Calculated properties

| compound | space group | experiment | theory | formation energy [eV per atom] |
|---|---|---|---|---|
| KAlSe2 | C2/c | - | r²SCANh | -1.39 |
| Co1 Pd3 Sn4 | Pm | - | r2SCAN meta-GGA | -0.33 |
| Hf1 O2 | P-3m1 | Hf1 O2 (phase not stated): formation enthalpy -1113.7 kJ/mol | vdW-DF3-opt2 | -3.43 |
| Bi1 Ho1 O6 Sr2 | P21/c | - | DFT (PBE) | -2.43 |
| K2 O11 Rb2 V4 | C2 | - | r²SCAN+U | -2.37 |
| Li2Co2(SO4)3 | I-4 | - | r²SCAN+U | -1.72 |
| Cd1 Na4 S3 | Imm2 | - | HSE06 hybrid DFT | -1.07 |
| K2VAs2 | Ibam | - | r2SCAN meta-GGA | -0.68 |
| Lu2CI | I41/amd | - | r2SCAN meta-GGA | -0.35 |
| TaWB | Cmcm | - | r2SCAN meta-GGA | -0.59 |
| B5 Co2 Mo2 Nb1 | Cmcm | - | r2SCAN meta-GGA | -0.39 |
| Hf1 N4 Sn1 Sr2 | R-3m | - | r2SCAN meta-GGA | -1.00 |